Computed values

| Formula | Space group | Functional | Computed bandgap [eV] |
|---|---|---|---|
| NiCrO4 | Cmmm | r2SCAN | 0.00 |
| TlC2O2 | C2/m, #12 | DD-r²SCANH with spin-orbit coupling | 3.52 |